DFT results

Within r2SCAN, NiCoSSe (space group P-6m2) is found to have a DOS near EF (about ±0.4 eV) of 0.774 states/eV per atom.